Calculated properties

PbZnGeO4 (space group Cc) by HSE06 with spin-orbit coupling -> HSE06 Rashba coefficient α_R at the VBM 0.11 eV Å, overall single-axis fraction of the CBM spin texture (HSE06) 99 %, direct–fundamental bandgap difference ΔE_g in HSE06 with SOC 0.04 eV, HSE06-calculated overall uniaxial share of spin polarisation at the valence band edge 63 %, valence-band-edge valley splitting calculated with HSE06 0.000 meV
monoclinic cesium bismuth fluoride CsBiF4 (space group No. 4) by HSE06 with spin-orbit coupling -> HSE06 Rashba coefficient α_R at the VBM 0.11 eV Å, overall single-axis fraction of the CBM spin texture (HSE06) 100 %, direct–fundamental bandgap difference ΔE_g in HSE06 with SOC 0.02 eV, HSE06-calculated overall uniaxial share of spin polarisation at the valence band edge 81 %, valence-band-edge valley splitting calculated with HSE06 0.000 meV